reactant complex of the gas-phase ligand exchange Ni(CH2CHCH2)Cp + Al(N(CH3)2)3 → Ni(N(CH3)2)Cp + Al(CH2CHCH2)(N(CH3)2)2, S = 0 by ωB97X-D3(BJ) -> Al-C bond distance (bond that forms during the reaction) 3.88 angstrom, Mayer bond order of the new Al–C bond made by the reaction 0.00
the reactant complex of the gas-phase ligand exchange Rh(MeCp)(chd) + AlCl3 → Rh(chd)Cl + Al(MeCp)Cl2, singlet; chd: 1,3-cyclohexadiene by ωB97X-D3(BJ) -> Al-C bond distance (bond that forms during the reaction) 2.17 angstrom, Mayer bond order of the new Al–C bond made by the reaction 0.58
the transition state of the gas-phase protolysis Al(CH3CH(CH3)O)(CH3)(NH2) + NH3 → Al(CH3CH(CH3)O)(NH2)2 + CH4, singlet path by ωB97X-D3(BJ) -> length of the breaking Al–C bond 2.17 angstrom, bond order (Mayer) of the Al–C bond undergoing cleavage 0.62, length of the breaking H–N bond 1.34 angstrom, bond order (Mayer) of the H–N bond undergoing cleavage 0.39, length of the forming Al–N bond 1.90 angstrom, BO_Mayer(Al–N) of the forming bond 0.74